Task: estimate the HSE06 hybrid DFT result for a Ni dopant on a Pd site (Ni_Pd) in Al2CuPd in Fm-3m (1 in 8).
Answer: substitution energy E_sub 0.7 eV

Q: What does HSE06 hybrid DFT give for an Al dopant on a Ga site (Al_Ga) in GaZnAg in P3m1 (1 in 9)?
A: The substitution energy E_sub is 0.0 eV.

Q: What does AM05 give for a Cd dopant on a Pd site (Cd_Pd) in CuNi2PdSc4 in R-3m (1 in 4) (remark: doubtful: it includes the strain energy of another functional's geometry)?
A: The substitution energy E_sub is 1.5 eV.

Task: estimate the MS1 result for a Sn dopant on a Pb site (Sn_Pb) in Pb6YSr in Fm-3m (1 in 24).
Answer: substitution energy E_sub 0.0 eV

Q: What does r2SCAN meta-GGA give for a Fe dopant on a Mn site (Fe_Mn) in Co4MnY in F-43m (1 in 4)?
A: The substitution energy E_sub is 0.7 eV.

Task: estimate the HSE06 hybrid DFT result for a Bi dopant on a Si site (Bi_Si) in Pd5Y2Si2 in P4/mmm (1 in 8).
Answer: substitution energy E_sub 1.8 eV

Task: estimate the PET-OMAD-S (machine-learned potential) result for a P dopant on a Se site (P_Se) in HfCu2S2Se in P-1 (1 in 4).
Answer: substitution energy E_sub 0.8 eV

Task: estimate the DFT (PBEsol) result for a P dopant on a C site (P_C) (next to 2 Nb, 2 Ta and 2 Ti) in NbTaTi2C4 in I4/mmm (1 in 16).
Answer: substitution energy E_sub 1.7 eV

Q: What does MACE-MPA-0 (machine-learned potential) give for a Ge dopant on a Si site (Ge_Si) in PdCo2Si2 in P4/mbm (1 in 12)?
A: The substitution energy E_sub is 0.8 eV.

Task: estimate the r2SCAN meta-GGA result for an As dopant on a Te site (As_Te) (site 4 of 5) in ZnHg5SeTe5 in P1 (1 in 15).
Answer: substitution energy E_sub 1.0 eV

Q: What does SevenNet-0 (machine-learned potential) give for P substituting for N in FePdNi2N in P4/mmm (1 in 6)?
A: The substitution energy E_sub is -0.6 eV.

Q: What does PET-OMat-S (machine-learned potential) give for Be substituting for Sn in stannite Cu2HgSnSe4 in I-42m (1 in 4)?
A: The substitution energy E_sub is -0.1 eV.